Simulation summary

| Compound | Functional | Adatom–Zr bond length (shortest) at the lowest-barrier diffusion transition state [angstrom] | Perpendicular height at the transition state for the most favourable hop, referenced to the clean surface's highest atom [angstrom] | Magnitude of the adatom's Hirshfeld spin moment at the transition state of the lowest-barrier hop [μB] |
|---|---|---|---|---|
| Pt/Zr(0001) (single adatom) | GGA-PBEsol | 2.59 | 1.86 | 0.00 |